1. C1 Mn1 O5 (#1): r2SCAN+U+rVV10 m*$_h$ (7° off [1$\bar{1}$0]) 1.1 mₑ, m*$_h$ (26° off [110]) 3.2 mₑ
2. Ba6 N1 Sn2 (#14): r²SCAN m* of holes at 2° from the a-axis 0.22 mₑ, hole eff. mass (2° from ab-plane normal) 0.52 mₑ
3. Au1 Br4 Mn1 (#2): r2SCAN+U+rVV10 effective mass of holes in the [11$\bar{1}$] direction 1.0 mₑ, m*$_h$ (2° off [111]) 4.0 mₑ, m*$_h$ (2° off [1$\bar{1}$0]) 6.8 mₑ
4. F2 Ti1 (#7): r2SCAN+U+rVV10 c-axis hole mass m$_h$,c 1.7 mₑ, b-axis hole mass m$_h$,b 4.5 mₑ
5. O3 V1 Y1 (#14): r2SCAN+U c-axis hole mass m$_h$,c 3.4 mₑ, b-axis hole mass m$_h$,b 33 mₑ, hole effective mass along the a axis 34 mₑ
6. Au3 Br4 Cs8 (#12): r2SCAN+rVV10 b-axis hole mass m$_h$,b 2.3 mₑ, hole eff. mass (12° from ab-plane normal) 4.5 mₑ, m* of holes at 12° from the a-axis 5.8 mₑ
7. Ac1 Ir1 Ni1 O6 (#149): r2SCAN+U hole effective mass m$_h$* 7.8 mₑ, m*$_{DOS}$,h 9.0 mₑ, valence band effective density of states N$_v$ at 300 K 6.8e+20 cm⁻³
8. Ca2NbO4 (Pbam): r²SCAN hole effective mass along the a axis 3.1 mₑ
9. Bi1 F6 Na1 Rb1 (#163): r²SCAN m$_h$ (∥ ab) 16 mₑ
10. Cr1 F8 Na2 Rb1 (#2): r2SCAN+U b-axis hole mass m$_h$,b 5.2 mₑ, m* of holes at 22° from the a-axis 18 mₑ, hole eff. mass (19° from ab-plane normal) 45 mₑ
11. Ag2 Rh1 Se6 V2 (#2): r²SCAN m*$_h$ (5° off [110]) 0.33 mₑ, m*$_h$ (16° off [1$\bar{1}$0]) 1.5 mₑ, hole effective mass m$_h$* at 9° from [001] 3.2 mₑ
12. double perovskite La$_2$CoFeO$_6$ (#14): r2SCAN+U b-axis hole mass m$_h$,b 0.79 mₑ, hole effective mass along the a axis 0.89 mₑ, m$_h$* (⊥ ab plane) 2.6 mₑ
13. Li2 S3 Se1 V2 (#156): r²SCAN m$_h$ (∥ ab) 1.6 mₑ, c-axis hole mass m$_h$,c 23 mₑ
14. Co1 Eu1 F6 (#2): r2SCAN+U effective mass of holes in the [1$\bar{1}$$\bar{1}$] direction 14 mₑ
15. Cr1 I6 Na1 Rb2 (#12): r2SCAN+U+rVV10 b-axis hole mass m$_h$,b 0.98 mₑ, m* of holes at 13° from the a-axis 1.0 mₑ, hole eff. mass (13° from ab-plane normal) 6.7 mₑ
16. Li3PbMnO6 (P1): r²SCAN m*$_h$ (17° off [1$\bar{1}$$\bar{1}$]) 3.4 mₑ, m*$_h$ (14° off [1$\bar{1}$1]) 6.2 mₑ, m*$_h$ (15° off [11$\bar{1}$]) 13 mₑ